First-principles data

formula, symmetry, system, experiment, method, remark, conduction band minimum below the vacuum level [eV]
Al2PAs, "R3m, No. 160", "(11-20)-oriented surface, 9.9 Å thin film", -, HSEsol, -, 4.48
Ga3Te2Se, "Cm, No. 8", "2D form, 2-layer", -, PBE+D3(BJ), -, 3.72
Ga3As2Sb, "Imm2, No. 44", "(100)-oriented surface, 8.2 Å thin film", -, PBEsol, -, 4.03
Ga2In3As5, "R3m, No. 160", "(11-20)-oriented surface, 8.4 Å thin film", -, r2SCAN+rVV10, -, 3.91
In2GaSe2S, -, sheet, -, LDA, -, 4.27
Mg2Zn4S3Te3, Cm, "(010) surface, 18.5 Å film", -, HSE06@PBE, -, 3.60
Sb2SSeTe, Pm, "sheet, 3 layers", -, PBE+D3(BJ), doubtful, 4.42
Ga3P3H2, "R3m, No. 160", "2D form, number of layers: 1", -, PBE+D3(BJ), doubtful, 2.18
HfZrO4, "P21, No. 4", "(001)-oriented surface, 5.2 Å thin film", -, PBEsol, -, 1.52
HfSn2S4Se2, Cm, "sheet, 2 layers", -, optB88-vdW, doubtful, 6.19
4H-SiC, "P63mc, No. 186", "(10-10)-oriented surface, H-capped slab of thickness 5.3 Å", -, RPBE+D3, -, 1.85
wurtzite InP, P63mc, "(10-10) surface, 7.3 Å film", "InP (zinc blende, F-43m): electron affinity 4.38 eV (300 K)", HSE06@PBE, -, 3.86